DFT results

orthorhombic TmPd₂Ge (Pnma) | r2SCAN | per-atom electron population of the occupied Ge(4p) states: 3.0 | E_F-referenced center of mass of the occupied Ge 4p partial DOS: -3.66 eV
Li4GeIrO6 (C2) | r2SCAN | per-atom electron population of the occupied Ge(4s) states: 0.6 | occupied Ge 4s band centre relative to the VBM: -8.49 eV | per-atom electron population of the occupied Ge(4p) states: 0.9 | occupied Ge 4p band centre relative to the VBM: -6.16 eV | per-atom electron population of the occupied Ir(5d) states: 6.8 | occupied Ir 5d band centre relative to the VBM: -3.44 eV
monoclinic C₆H₁₄O₆ (P2₁) | r2SCAN+rVV10 | per-atom electron population of the occupied C(2p) states: 2.6 | occupied C 2p band centre relative to the VBM: -5.10 eV | per-atom electron population of the occupied H(1s) states: 0.6 | occupied H 1s band centre relative to the VBM: -5.36 eV | per-atom electron population of the occupied O(2p) states: 4.8 | occupied O 2p band centre relative to the VBM: -3.64 eV
orthorhombic CuAu₈Sn₂ (Immm) | r2SCAN | per-atom electron population of the occupied Sn(5p) states: 2.7 | E_F-referenced center of mass of the occupied Sn 5p partial DOS: -3.91 eV
monoclinic Y₅O₄(SeO₃)₂Cl₃ (C2/m) | r2SCAN | per-atom electron population of the occupied O(2p) states: 4.9 | occupied O 2p band centre relative to the VBM: -2.34 eV
tetragonal Sr₂Ag₄ZnSn₃ (P4̄m2) | r2SCAN | per-atom electron population of the occupied Ag(4d) states: 9.8 | E_F-referenced center of mass of the occupied Ag 4d partial DOS: -5.14 eV | per-atom electron population of the occupied Zn(3d) states: 10 | E_F-referenced center of mass of the occupied Zn 3d partial DOS: -7.46 eV | per-atom electron population of the occupied Sn(5s) states: 1.7 | E_F-referenced center of mass of the occupied Sn 5s partial DOS: -7.43 eV
Rb3HoTm2O6 (C2/m) | r2SCAN | per-atom electron population of the occupied O(2p) states: 5.1 | occupied O 2p band centre relative to the VBM: -1.12 eV
monoclinic La(OH)Br₂ (P2₁/m) | r2SCAN+rVV10 | per-atom electron population of the occupied H(1s) states: 0.3 | occupied H 1s band centre relative to the VBM: -5.46 eV | per-atom electron population of the occupied Br(4p) states: 5.4 | occupied Br 4p band centre relative to the VBM: -1.42 eV
tetragonal K₂NaPuF₈ (I4/mmm) | r2SCAN+U | per-atom electron population of the occupied K(3p) states: 6.0 | occupied K 3p band centre relative to the VBM: -9.21 eV | per-atom electron population of the occupied Pu(6d) states: 1.2 | occupied Pu 6d band centre relative to the VBM: -2.77 eV | per-atom electron population of the occupied Pu(5f) states: 4.4 | occupied Pu 5f band centre relative to the VBM: -1.17 eV
monoclinic La₆Co₃Zn (P2₁/m) | r2SCAN | per-atom electron population of the occupied Zn(3d) states: 9.9 | E_F-referenced center of mass of the occupied Zn 3d partial DOS: -7.33 eV
triclinic Mn₃OF₈ (P1̄) | r2SCAN+U | per-atom electron population of the occupied Mn(3d) states: 4.7 | occupied Mn 3d band centre relative to the VBM: -4.21 eV | per-atom electron population of the occupied O(2p) states: 4.8 | occupied O 2p band centre relative to the VBM: -2.63 eV | per-atom electron population of the occupied F(2p) states: 5.6 | occupied F 2p band centre relative to the VBM: -4.29 eV
tetragonal LaInSn₆ (P4/mmm) | r2SCAN | per-atom electron population of the occupied In(5p) states: 1.6 | E_F-referenced center of mass of the occupied In 5p partial DOS: -4.96 eV | per-atom electron population of the occupied Sn(5s) states: 1.6 | E_F-referenced center of mass of the occupied Sn 5s partial DOS: -6.70 eV | per-atom electron population of the occupied Sn(5p) states: 2.4 | E_F-referenced center of mass of the occupied Sn 5p partial DOS: -2.93 eV